Relaxed structures from a DFT study of As on Ga's site next to Ga on As's site in GaAs (F-43m)

They can include metastable forms, forms that only their symmetry keeps from distorting, and reference structures, such as a clean host or a free molecule. Many lattices were held, and may come from another functional. Learned potentials proposed many of the starting structures, and made any amorphous part.

A supercell with the defect (108 As and 108 Ga atoms, charge -1, net moment 1 μB), relaxed in HSE06:
216
Lattice="0 0 -17.0037 17.0042 0 0 0 -17.0043 0" pbc="T T T"
Ga 14.246 -14.246 -16.997
Ga 0.004 -11.344 -17
As 0.052 -0.052 -16.952
Ga 11.344 -0.004 -17
As 7.084 -15.585 -15.589
As 12.713 -15.558 -15.569
As 4.262 -12.741 -15.584
As 9.917 -12.749 -15.586
As 15.559 -12.713 -15.569
As 1.417 -9.915 -15.587
As 7.086 -9.912 -15.582
As 12.749 -9.917 -15.586
As 4.248 -7.079 -15.587
As 9.912 -7.086 -15.582
As 15.585 -7.084 -15.588
As 12.741 -4.262 -15.584
As 1.407 -4.241 -15.597
As 7.079 -4.247 -15.587
As 4.24 -1.407 -15.597
As 9.915 -1.417 -15.587
As 1.459 -15.501 -15.545
As 15.502 -1.459 -15.546
Ga 2.841 -16.99 -14.163
Ga 14.117 -16.97 -14.161
Ga 5.673 -14.165 -14.17
Ga 11.312 -14.172 -14.151
Ga 16.97 -14.116 -14.16
Ga 2.834 -11.33 -14.17
Ga 8.503 -11.334 -14.171
Ga 14.173 -11.312 -14.151
Ga 0 -8.499 -14.169
Ga 5.666 -8.497 -14.171
Ga 11.334 -8.503 -14.171
Ga 2.828 -5.659 -14.176
Ga 8.497 -5.666 -14.171
Ga 14.165 -5.673 -14.17
Ga 5.659 -2.828 -14.176
Ga 11.33 -2.833 -14.17
Ga 16.99 -2.841 -14.163
Ga 8.5 0 -14.169
As 15.581 -15.58 -12.757
As 12.748 -12.748 -12.752
As 4.251 -9.911 -12.753
As 1.416 -7.079 -12.756
As 7.083 -7.083 -12.752
As 9.911 -4.251 -12.753
As 4.247 -4.247 -12.757
As 1.407 -1.407 -12.764
As 7.079 -1.416 -12.757
As 4.258 -15.578 -12.746
As 9.9 -15.589 -12.736
As 1.42 -12.741 -12.742
As 7.089 -12.748 -12.749
As 9.919 -9.919 -12.75
As 15.589 -9.9 -12.736
As 12.748 -7.089 -12.749
As 15.578 -4.257 -12.747
As 12.742 -1.42 -12.742
Ga 5.671 -17.002 -11.333
Ga 16.997 -16.997 -11.338
Ga 2.834 -14.165 -11.331
Ga 8.498 -14.168 -11.325
Ga 14.164 -14.164 -11.335
Ga 0.001 -11.328 -11.325
Ga 5.668 -11.333 -11.336
Ga 11.337 -11.337 -11.331
Ga 2.833 -8.497 -11.338
Ga 8.502 -8.502 -11.336
Ga 14.168 -8.498 -11.326
Ga 5.666 -5.665 -11.338
Ga 11.333 -5.668 -11.336
Ga 17.002 -5.67 -11.333
Ga 2.828 -2.828 -11.345
Ga 8.497 -2.833 -11.338
Ga 14.165 -2.834 -11.331
Ga 11.328 -0.001 -11.326
As 1.415 -15.585 -9.92
As 7.086 -15.587 -9.918
As 12.752 -15.586 -9.917
As 9.921 -12.753 -9.913
As 15.586 -12.752 -9.917
As 4.255 -12.748 -9.915
As 1.421 -9.912 -9.918
As 7.086 -9.919 -9.918
As 12.753 -9.921 -9.913
As 4.251 -7.083 -9.921
As 9.919 -7.086 -9.918
As 15.587 -7.086 -9.918
As 7.083 -4.251 -9.921
As 12.748 -4.255 -9.915
As 1.416 -4.247 -9.925
As 4.247 -1.416 -9.925
As 9.912 -1.421 -9.918
As 15.584 -1.415 -9.92
Ga 14.171 -17.001 -8.494
Ga 5.678 -14.168 -8.506
Ga 11.341 -14.169 -8.491
Ga 17.001 -14.171 -8.494
Ga 2.833 -11.334 -8.501
Ga 8.506 -11.336 -8.498
Ga 14.169 -11.341 -8.491
Ga -0.001 -8.505 -8.499
Ga 5.668 -8.502 -8.502
Ga 11.336 -8.506 -8.498
Ga 2.833 -5.666 -8.507
Ga 8.502 -5.668 -8.502
Ga 14.168 -5.678 -8.506
Ga 0 -2.835 -8.505
Ga 5.666 -2.833 -8.507
Ga 11.334 -2.833 -8.501
Ga 2.835 0 -8.505
Ga 8.505 0.001 -8.499
As 4.268 -15.589 -7.104
As 9.921 -15.59 -7.083
As 15.586 -15.586 -7.076
As 7.091 -12.753 -7.083
As 12.763 -12.763 -7.069
As 1.418 -12.749 -7.087
As 4.254 -9.919 -7.085
As 9.924 -9.924 -7.08
As 15.59 -9.921 -7.083
As 1.421 -7.086 -7.092
As 7.086 -7.086 -7.085
As 12.753 -7.091 -7.083
As 4.251 -4.251 -7.093
As 9.919 -4.254 -7.085
As 15.588 -4.268 -7.104
As 1.417 -1.417 -7.089
As 7.085 -1.421 -7.092
As 12.749 -1.418 -7.087
Ga 11.349 -16.993 -5.656
Ga 2.853 -14.172 -5.693
Ga 8.513 -14.169 -5.663
Ga 5.674 -11.337 -5.667
Ga 11.344 -11.344 -5.661
Ga 16.993 -11.349 -5.655
Ga 2.833 -8.503 -5.671
Ga 8.506 -8.506 -5.668
Ga 14.169 -8.513 -5.663
Ga 0.001 -5.678 -5.676
Ga 5.668 -5.668 -5.671
Ga 11.337 -5.673 -5.667
Ga 14.172 -2.853 -5.693
Ga 2.833 -2.833 -5.674
Ga 8.503 -2.833 -5.671
Ga 0.004 -0.004 -5.66
Ga 5.678 -0.001 -5.676
Ga 14.178 -14.178 -5.628
As 1.434 -15.558 -4.291
As 7.087 -15.586 -4.252
As 4.252 -12.748 -4.257
As 1.418 -9.917 -4.255
As 7.091 -9.921 -4.251
As 4.255 -7.089 -4.256
As 9.921 -7.091 -4.251
As 15.586 -7.087 -4.252
As 1.42 -4.262 -4.263
As 7.089 -4.255 -4.256
As 12.748 -4.252 -4.256
As 4.262 -1.42 -4.263
As 9.917 -1.418 -4.255
As 15.558 -1.435 -4.291
As 12.777 -15.627 -4.227
As 9.935 -12.763 -4.241
As 15.628 -12.777 -4.227
As 12.763 -9.935 -4.241
Ga 2.843 -16.969 -2.888
Ga 16.969 -2.844 -2.888
Ga 8.51 -17.001 -2.833
Ga 0.007 -14.246 -2.758
Ga 5.669 -14.164 -2.84
Ga 11.376 -14.178 -2.826
Ga 14.178 -11.376 -2.826
Ga 2.853 -11.311 -2.832
Ga 8.513 -11.341 -2.835
Ga 5.678 -8.498 -2.837
Ga 11.341 -8.513 -2.835
Ga 17.001 -8.51 -2.833
Ga 2.834 -5.673 -2.84
Ga 8.498 -5.678 -2.837
Ga 14.164 -5.669 -2.84
Ga 11.312 -2.853 -2.832
Ga 5.673 -2.834 -2.84
Ga 14.246 -0.006 -2.758
As 1.458 -1.459 -1.503
As 4.247 -15.58 -1.424
As 9.928 -15.586 -1.418
Ga 15.618 -15.618 -1.386
As 7.087 -12.752 -1.418
As 12.777 -12.777 -1.377
As 1.435 -12.713 -1.446
As 4.268 -9.9 -1.416
As 9.921 -9.921 -1.415
As 15.586 -9.928 -1.418
As 1.415 -7.084 -1.42
As 7.086 -7.086 -1.418
As 12.752 -7.087 -1.418
As 4.257 -4.257 -1.426
As 9.9 -4.268 -1.416
As 15.58 -4.248 -1.424
As 7.084 -1.415 -1.42
As 12.713 -1.434 -1.446
Ga 5.666 -16.997 -0.008
Ga 8.51 -14.171 -0.004
Ga 2.844 -14.116 -0.035
Ga 5.679 -11.328 0.001
Ga 11.349 -11.349 -0.012
Ga 2.835 -8.499 0
Ga 8.505 -8.505 -0.001
Ga 14.171 -8.509 -0.004
Ga 5.67 -5.67 -0.003
Ga 11.328 -5.678 0.001
Ga 16.997 -5.666 -0.008
Ga 2.841 -2.841 -0.014
Ga 8.499 -2.835 0
Ga 14.116 -2.844 -0.035
